First-principles data

PBEsol on HSE06 geometries predicts that F_O in m-zirconia (charge 0, spin 1/2, on the O site with 3 Zr at a mean 2.09 Å, about C1 symmetry, nucleus: Zr with 7 O at 2.08 to 2.27 Å, 3.25 Å from the atom with the most spin) has a N↑ − N↓ in the atom's Voronoi cell of 0.137 electrons.
transition-state theory with Eckart tunneling on PW6B95-D3(BJ)//ωB97X-D3(BJ) gives the gas-phase proton-transfer reaction TaBr5 + HCOOH → Ta(HCOO)Br4 + HBr (remark: the same calculation in ωB97M-V missed its lab check on rates; overstated, as the saddle lies below the reactants; another path may be far faster) a log₁₀ of the rate coefficient in cm³ molecule⁻¹ s⁻¹ at 100 °C in the high-pressure limit of -14.2, a log₁₀ of the rate coefficient in cm³ molecule⁻¹ s⁻¹ at 200 °C in the high-pressure limit of -14.1, a log₁₀ of the rate coefficient in cm³ molecule⁻¹ s⁻¹ at 300 °C in the high-pressure limit of -14.1 and a log₁₀ of the rate coefficient in cm³ molecule⁻¹ s⁻¹ at 400 °C in the high-pressure limit of -14.0.
RPBE//rev-vdW-DF2 gives Mo(NH3)F6* dissociation to Mo(NH2)F6* and H* on the Mo/N termination of β-Mo2N(001) (remark: the barrier may be too low, as DFT didn't follow the whole path) an E_a from the adsorbed reactant of 2.04 eV.
DFT-r2SCAN predicts that a Ga atom (bonded to 4 O; 3.55 Å from the defect) at interstitial H (charge +1; as a hydroxyl; nearest metals In at 2.6 Å, In at 2.7 Å, Ga at 3.0 Å, Ga at 3.0 Å and Zn at 3.4 Å) in a-InGaZnO4 (remark: not checked against measurements; a learned potential made the glass; without the cell's charged background, about 0.2 eV higher per unit of positive charge; with the core hole its sign may differ) has a Ga 1s binding energy shift in the initial-state approximation, relative to the Ga mean in the pristine film of 0.03 eV and a change in the atom's initial-state Ga 1s binding energy on introducing the defect of 0.05 eV.